compound & system & functional & remark & result \\
\hline
Sb_4 on the (101) face of α-cristobalite SiO2, single silanol number 4.9 OH/nm² & putative global minimum, unreacted with the surface & DFT (PBEsol) & the same calculation in r2SCAN+rVV10 missed its lab check & energy gain per atom on clustering of isolated adatoms (positive if clustering is favorable) 2.63 eV; detachment energy of one atom to an isolated adatom 4.32 eV; cohesive energy per atom of the adsorbed cluster, including its bonding to the surface, vs. free atoms (positive = bound) 2.67 eV; E_frag (2 + 2 atoms, fragments adsorbed) 3.37 eV \\
Ru(C2H5)Cp(CO)2 adsorbed on Ru(10-11) & - & rev-vdW-DF2 & some starts fell apart, so it may be short-lived & shortest adsorbate-surface Ru-Ru bond length 2.73 angstrom; d_min(C–Ru), adsorbate C to surface Ru 1.98 angstrom; d_min(O–Ru), adsorbate O to surface Ru 2.19 angstrom; r_max(Ru–C), adsorbate-internal bonds 2.36 angstrom; r_max(C–C), adsorbate-internal bonds 1.52 angstrom; r_max(C–O), adsorbate-internal bonds 1.32 angstrom \\
amorphous HfO2 with 6.7 OH per 100 Å² of surface & reaction O-H* + HfCl4 → O-HfCl3* + HCl at a full inhibitor layer of 2,2,6,6-tetramethyl-3,5-heptanedione (enol) (bound by Hthd + OH* → C11H19O2* + H2O; 1.7 per nm²), less one molecule per cell,, 1.19 nm² supercell & r2SCAN+rVV10 & not checked against measurements; an unconfirmed saddle; one patch of a glass that a learned potential made & ETS relative to the separated reactants -1.90 eV; ΔE‡ (from the adsorbed state) 0.77 eV; inhibitor-induced shift in transition-state energy (inhibited minus uninhibited surface, each at its best site) -0.25 eV \\
a-InGaZnO4 (low density, 5.53 g/cc) & Ga atom (bonded to 4 O at 1.82 to 1.90 Å) (the lower in coupling of 2 such), sample 7, generated by quenching, no defect introduced & HSE06 on r2SCAN geometries & such values missed their lab check; a learned potential made the glass & nuclear quadrupole coupling constant C_Q of ⁷¹Ga -19.2 MHz \\
Si(100)-(2×1) slab, one OH plus one H per dimer, every OH on the same row side & etch step (*Si)2(*SiH)Si(OH) + H2O(g) + H2O(g) → (*Si)(*SiH)Si(OH)2 + *SiH + H2O(g) (H2O breaking the Si-Si back bond, with a second H2O as the proton's relay), 1.18 nm² surface cell & HSE06-D3(BJ)//r2SCAN+rVV10 & not checked against measurements; a better way to the gas may need less & product desorption energy 0.51 eV \\
bare (110) face of molybdenum & reaction AcOH → C2H3O* + O* + H* (in which further bonds part too; AcOH = acetic acid), 10 Pa gas pressure, 1.12 nm² cell & transition-state theory on rev-vdW-DF2//r2SCAN+rVV10 & this method missed its lab check on sticking probabilities; the adsorbed molecule has a nearly broken bond & Arrhenius parameter Ea for the rate constant from the adsorbed state at 250 °C 0.32 eV; log10(k/s⁻¹) from the adsorbed state at 250 °C 10.1 \\
gaseous Mo(MeCp)(NO) & name: (methylcyclopentadienyl)(nitrosyl)molybdenum & PBE0-D3(BJ)//ωB97X-D3(BJ) & not checked against measurements; a ground state's spin is unsure & vertical ionization potential 6.47 eV; IP_ad 6.25 eV; vertical first electron affinity 1.02 eV; electron affinity (adiabatic) 1.22 eV \\